Calculated properties

1. tetragonal germanium(IV) oxide, Sn-on-Ge substitution, uncharged: r2SCAN Sn–O interatomic distance (6 closest O neighbours) 2.01 Å, k_stretch(Sn–O) for the 6 nearest O atoms 12.2 eV/Å²
2. m-hafnium(IV) oxide, Sn-on-Hf substitution, net charge -2 e: HSE06 nearest-neighbor Sn–O distance 2.11 Å, Sn–O stretching force constant for the nearest O atom 5.8 eV/Å², distance between Sn and its 2nd closest neighboring O atom 2.14 Å, bond-stretching force constant between tin and its 2nd closest oxygen atom 4.3 eV/Å², 3rd shortest Sn–O interatomic distance 2.26 Å, Sn–O stretching force constant for the 3rd nearest O atom 1.7 eV/Å²
3. monoclinic gallium sesquioxide, Sn-on-Ga substitution, q = +1 defect at the Ga(oct) position: PBEsol Sn–O interatomic distance (3 closest O neighbours) 2.03 Å, k_stretch(Sn–O) for the 3 nearest O atoms 10.4 eV/Å², Sn–O distance (4th nearest O atom) 2.08 Å, bond-stretching force constant k between Sn and its 4th closest O atom 7.6 eV/Å², tin–oxygen separation for the 5th to 6th closest neighbouring oxygen atoms 2.11 Å, Sn–O stretching force constant for the 5th to 6th nearest O atoms 6.0 eV/Å²